Calculated properties

Q: What does DD-RSH-CAM give for a Mn interstitial defect in α-dibismuth triselenide (remark: this charge state isn't settled)?
A: The shortest Mn–Se separation, defect charge +2 is 2.73 Å.